Task: estimate the LDA (VWN) result for rhombohedral Rb1 Sc1 Se2 (R-3m).
Answer: conduction-band effective mass 0.65 mₑ

Q: What does r2SCAN give for orthorhombic Ba1 S4 Sn1 Sr1 (Ama2)?
A: The conduction-band effective mass is 0.52 mₑ.